We ran PBEsol on orthorhombic Ga4BSb5 [Imm2, no. 44] and found that its ΘD (elastic) is 280.1 K.

We ran PBEsol on orthorhombic strontium copper silicide SrCu2Si2 [Fmmm, no. 69] and found that its ΘD (elastic) is 435.1 K.

We ran BEEF-vdW on BaYSe2F [P4/mmm] and found that its ΘD (elastic) is 273.8 K.

When Sc4AlGa3 [Cm] is calculated with PET-OMat-S (machine-learned potential), the ΘD (elastic) is 327.6 K.

We ran PBEsol on tetragonal AgLiHgSiS4 [I-4, no. 82] and found that its ΘD (elastic) is 242.0 K.

When PtAg2Cu3 [P2/m] is calculated with PBEsol, the ΘD (elastic) is 289.4 K.

When MgZnY4Sc2N2 [I4/mmm] is calculated with SevenNet-l3i5 (machine-learned potential), the ΘD (elastic) is 359.5 K.

When monoclinic W-Ag compound W7Ag [C2/m, no. 12] is calculated with PBEsol, the ΘD (elastic) is 337.8 K.

When trigonal KAsS2 [P-3m1, no. 164] is calculated with BEEF-vdW, the ΘD (elastic) is 338.4 K.

When orthorhombic Mg2Zn2S3Te [Cmmm, no. 65] is calculated with HSE06, the ΘD (elastic) is 381.0 K.

When monoclinic BAl3P3As [Pm, no. 6] is calculated with MACE-MPA-0 (machine-learned potential), the ΘD (elastic) is 448.8 K.

We ran HSE06 on orthorhombic ruthenium aluminum silicide Ru4Al3Si [Pmmm, no. 47] and found that its ΘD (elastic) is 567.2 K.

When monoclinic sodium tin oxide Na2Sn2O5 [C2/m, no. 12] is calculated with PBEsol, the ΘD (elastic) is 287.3 K.

We ran PBEsol on monoclinic CsRb2InBr2Cl2 [P2/m, no. 10] and found that its ΘD (elastic) is 137.1 K.

We ran HSEsol on LaPdZn2Al [Imm2] and found that its ΘD (elastic) is 248.8 K.

When BaMgAsH [P3m1] is calculated with PBEsol, the ΘD (elastic) is 294.9 K.

When monoclinic TiSiN2O [Cc, no. 9] is calculated with r2SCAN, the ΘD (elastic) is 572.2 K.

We ran PBEsol on TaTi2Mo3Al2 [C2] and found that its ΘD (elastic) is 387.6 K.

We ran PBEsol on tetragonal V-Cu-Al compound VCuAl [I4mm, no. 107] and found that its ΘD (elastic) is 496.1 K.

When orthorhombic PdS2F [C2221, no. 20] is calculated with PBEsol, the ΘD (elastic) is 304.3 K.

When ZrAl2Ga [P4/mmm] is calculated with PBEsol, the ΘD (elastic) is 427.2 K.

We ran PBEsol on Pd5Tl [Cmmm] and found that its ΘD (elastic) is 257.3 K.

When orthorhombic SrCaMgAsP [Cmc21, no. 36] is calculated with r2SCAN, the ΘD (elastic) is 352.0 K.

When rhombohedral tin hafnium oxide SnHfO3 [R3m, no. 160] is calculated with BLYP, the ΘD (elastic) is 341.3 K.

We ran PBEsol on orthorhombic HfZr3C2N2 [Cmmm, no. 65] and found that its ΘD (elastic) is 665.6 K.

When orthorhombic potassium copper sulfide KCuS [Pnma, no. 62] is calculated with HSE06, the ΘD (elastic) is 169.2 K.

When monoclinic Rb2OsO2F4 [C2/m, no. 12] is calculated with PBEsol, the ΘD (elastic) is 199.7 K.

We ran PBEsol on GeSi3 [Fmm2] and found that its ΘD (elastic) is 452.7 K.

When CdPt2Si2 [C2/m] is calculated with PBEsol, the ΘD (elastic) is 288.8 K.

When orthorhombic yttrium zirconium oxide Y2ZrO5 [Cmcm, no. 63] is calculated with PBEsol, the ΘD (elastic) is 493.3 K.

We ran HSE06 on tetragonal Hf-Ru-Pd-Ga compound HfRuPdGa [I-4m2, no. 119] and found that its ΘD (elastic) is 338.0 K.

When orthorhombic scandium silicide ScSi [Pnma, no. 62] is calculated with r2SCAN, the ΘD (elastic) is 610.6 K.